Simulation summary

Crystal & System & Functional & Remark & net Mo growth per cycle at 200 °C [atoms/nm²] & net Si growth per cycle at 200 °C [atoms/nm²] & net Mo growth per cycle at 300 °C [atoms/nm²] & net Si growth per cycle at 300 °C [atoms/nm²] & net Mo growth per cycle at 400 °C [atoms/nm²] & net Si growth per cycle at 400 °C [atoms/nm²] \\
\hline
thermal ALD of MoSi2 on Mo/Si-terminated tetragonal MoSi2(110) from MoI4, then SiHCl3, then H2 & doses: 10 Pa for 2 s then 100 Pa for 10 s then 100 Pa for 10 s, with 5 s purges & a mean-field microkinetic model on optB88-vdW//rev-vdW-DF2 (worse than guessing on published processes) & this model missed its lab check; growth from the precursor alone may be false; some by-products' volatility is assumed; self-limited growth & 1.6 & 3.1 & 2.7 & 5.4 & 6.3 & 13 \\